DFT-r2SCAN predicts that Cu4PtZn5 in P4/mmm, No. 123 has a width of the hyperbolic frequency range of 0.00 eV and a mean interband ε″ (800–2500 nm) of 26.

DFT-r2SCAN gives Ni3Pt in Imm2, No. 44 a width of the hyperbolic frequency range of 0.00 eV and a mean interband ε″ (800–2500 nm) of 51.

DFT-r2SCAN gives Ga5IrSc2 in I4/mmm, No. 139 a width of the hyperbolic frequency range of 0.00 eV and a mean interband ε″ (800–2500 nm) of 38.

DFT-r2SCAN gives KAu3In4 in P4/mmm a width of the hyperbolic frequency range of 0.00 eV and a mean interband ε″ (800–2500 nm) of 38.

DFT-r2SCAN predicts that Ag5Hf3 in P4/mmm, No. 123 has a width of the hyperbolic frequency range of 0.00 eV and a mean interband ε″ (800–2500 nm) of 48.

DFT-r2SCAN predicts that Ga3Ni2Sc3 in P-62m, No. 189 has a width of the hyperbolic frequency range of 0.00 eV and a mean interband ε″ (800–2500 nm) of 40.

DFT-r2SCAN predicts that HfNi15Si4 in P4/mmm, No. 123 has a width of the hyperbolic frequency range of 0.00 eV and a mean interband ε″ (800–2500 nm) of 51.

DFT-r2SCAN predicts that Mg2In6Sn in P-1 has a width of the hyperbolic frequency range of 0.00 eV and a mean interband ε″ (800–2500 nm) of 87.

DFT-r2SCAN predicts that CuRhScSi2 in I-4m2, No. 119 has a width of the hyperbolic frequency range of 0.00 eV and a mean interband ε″ (800–2500 nm) of 34.

DFT-r2SCAN predicts that InMgPd2 in Cmcm, No. 63 has a width of the hyperbolic frequency range of 0.00 eV and a mean interband ε″ (800–2500 nm) of 15.

DFT-r2SCAN gives Zr2WNi in P4/mmm a width of the hyperbolic frequency range of 0.00 eV and a mean interband ε″ (800–2500 nm) of 46.

DFT-r2SCAN gives BaNi2Sb2 in P21/m, No. 11 a width of the hyperbolic frequency range of 0.00 eV and a mean interband ε″ (800–2500 nm) of 24.

DFT-r2SCAN predicts that Ca6Mg5Sn in Cmmm, No. 65 has a width of the hyperbolic frequency range of 0.00 eV and a mean interband ε″ (800–2500 nm) of 24.

DFT-r2SCAN predicts that In4Sr5Zn in P4/mmm, No. 123 has a width of the hyperbolic frequency range of 0.00 eV and a mean interband ε″ (800–2500 nm) of 19.

DFT-r2SCAN predicts that Pt2SrZn9 in I41/amd, No. 141 has a width of the hyperbolic frequency range of 0.00 eV and a mean interband ε″ (800–2500 nm) of 56.

DFT-r2SCAN gives MnNbTi in Imma, No. 74 a width of the hyperbolic frequency range of 0.00 eV and a mean interband ε″ (800–2500 nm) of 45.

DFT-r2SCAN gives Al3AuFe2 in P4/mmm, No. 123 a width of the hyperbolic frequency range of 0.00 eV and a mean interband ε″ (800–2500 nm) of 35.

DFT-r2SCAN predicts that AuS2SeSn4 in P2/m, No. 10 has a width of the hyperbolic frequency range of 0.00 eV and a mean interband ε″ (800–2500 nm) of 35.

r2SCAN+rVV10 gives GaBi2 in P6/mmm a width of the hyperbolic frequency range of 0.00 eV and a mean interband ε″ (800–2500 nm) of 41.

DFT-r2SCAN predicts that NiPt2Sc4Zn in R-3m, No. 166 has a width of the hyperbolic frequency range of 0.00 eV and a mean interband ε″ (800–2500 nm) of 24.

DFT-r2SCAN gives As3LiPd4Sr2 in P-4m2, No. 115 a width of the hyperbolic frequency range of 0.00 eV and a mean interband ε″ (800–2500 nm) of 24.

DFT-r2SCAN gives Ag4Au2Sr in Cmmm, No. 65 a width of the hyperbolic frequency range of 0.00 eV and a mean interband ε″ (800–2500 nm) of 26.

DFT-r2SCAN predicts that AgAuPd2Sc4 in R-3m, No. 166 has a width of the hyperbolic frequency range of 0.00 eV and a mean interband ε″ (800–2500 nm) of 12.

DFT-r2SCAN gives BaP4Pd8 in I4/m, No. 87 a width of the hyperbolic frequency range of 0.00 eV and a mean interband ε″ (800–2500 nm) of 38.